## a-InGaZnO4 (low density, 4.75 g/cc), O atom (bonded to 1 In, 1 Ga and 1 Zn; 3.37 Å from the defect) at interstitial H (charge +1; as a hydroxyl; nearest metals Ga at 2.4 Å, In at 2.6 Å, Zn at 2.8 Å, Ga at 3.2 Å and Zn at 3.3 Å)
HSE06 on r²SCAN geometries results
remark: such values missed their lab check; a learned potential made the glass
C_Q (e²qQ/h) of ¹⁷O: 3.84 MHz